First-principles data

| Compound | Space group | Case | Functional | Remark | Acceptor ionization energy (0/1-) [eV] | E_CBM - E(0/1-) [eV] |
|---|---|---|---|---|---|---|
| SrBa2O3 | Immm | K replacing Ba (K_Ba) | r2SCAN with HSE06 band edges | further charges may be stable | 0.41 | 3.13 |